{"compound": "InN (0001) surface, 2×2, In adatoms, otherwise adsorbate-free", "system": "neutral Y atom on In's site, 1.30 nm² cell", "method": "rev-vdW-DF2//r2SCAN+rVV10", "remark": "r2SCAN+rVV10 missed its lab check; its electronic state is in doubt", "segregation energy from the fifth atomic layer to an adatom's place (negative if favourable) [eV]": 3.26, "segregation energy from the fifth atomic layer to the top atomic layer (a site that bears an adatom) (negative if favourable) [eV]": 0.17, "segregation energy from the fifth atomic layer to the top atomic layer (a threefold site) (negative if favourable) [eV]": -0.11, "segregation energy from the fifth atomic layer to the third atomic layer (negative if favourable) [eV]": -0.15}